Simulation summary

Within r²SCAN, a (110) film of MgRu2Al3 (about 9 Å thick (on the ordered crystal's own axes)) is found to have a work function of 4.4 eV.
The (110) surface of TaRuCoGa (space group F-43m) (4.3 Å film) was studied in r²SCAN (remark: doubtful), where its work function equals 4.5 eV.
Within r²SCAN, the (010) surface plane of NbTa₄Ti₂ (space group P1̄) (18.3 Å film) is found to have a work function of 4.0 eV.
Within r2SCAN+SOC, the (100) surface plane of InTeZr (space group I4/mmm) (8.0 Å film) is found to have a work function of 4.4 eV.